Calculated properties

According to PW91, SnSiO4(010) surface [Cmmm] (thickness t = 16.1 Å) has an E_vac − E_VBM of 7.05 eV.

At the r²SCAN+D4 level, InGaSSe [R3m] (remark: doubtful: it includes the strain energy of another functional's geometry) shows a formation energy per atom of -0.70 eV atom⁻¹.

According to vdW-DF-cx, La2TeI2 [R-3m] has a N(E) within ~0.2 eV of EF of 0.477 states/eV per atom.

At the PBE+D3(BJ) level, Ta2PdSe6 [C2/m] shows an average layer-to-layer distance of 6.040 angstrom.

At the PBEsol level, HfSiO4(010) surface [Cmmm] (thickness t = 9.8 Å) (remark: doubtful: it includes the strain energy of another functional's geometry) shows an E_surf of 1.53 J/m^2.

At the PBEsol level, TiNbSi4(010) surface [Amm2] (thickness t = 5.3 Å) shows an electron work function of 4.60 eV.

At the PBE level, a neutral Sc-on-Hf antisite (site 2 of 3) in ScHf3Al12 [P4mm] (32-atom cell, from the pure elements) shows a formation energy of -0.20 eV.

According to r2SCAN, a (100) film of NbAsP (about 8 Å thick (on the ordered crystal's own axes), with Ge for the outermost As) has a N(E) within ~0.2 eV of EF of 0.435 states/eV per atom.

According to PBEsol, the V_O^0 defect in CdO [F-43m] (oxygen-rich, 32 atoms/cell) has a formation energy of 2.36 eV.

At the PBEsol level, ZrGe [P63/mmc] shows a mean atomic volume of 20.8 Å³ per atom.

According to PBEsol, the Sn_Sb defect in CuAu-I-type Ga2AsSb (6.25% Sn-doped, under +2.4% (001) epitaxial strain) has a calculated energy separation between the highest filled and lowest empty states of 0.000 eV.

According to PBE, the (110) surface of TiSnSe4 [Imma] (7.8 Å film) has a conduction band minimum below the vacuum level of 5.40 eV.